DFT results

We ran HSE06 on r2SCAN geometries on a Ga atom (bonded to 4 O; 3.65 Å from the defect) at interstitial H (charge -1; as H on metal; nearest metals Zn at 1.7 Å, Zn at 1.8 Å, Zn at 2.9 Å, In at 3.0 Å and Ga at 3.6 Å) in low-density amorphous structure of InGaZnO₄ at 5.24 grams per cubic centimetre (remark: such values missed their lab check; a learned potential made the glass; usually not the lowest form at this charge; includes a lasting rearrangement of the glass) and found that its ⁷¹Ga QCC (C_Q) is 6.1 MHz.